When orthorhombic CuGd2TlSe4 (space group Cmcm) is calculated with r²SCAN+rVV10, the volumetric mass density is 7.22 g/cm³, the E_hull (compound itself excluded from the hull) is -10 meV per atom and the atomisation energy per atom is 4.73 eV per atom.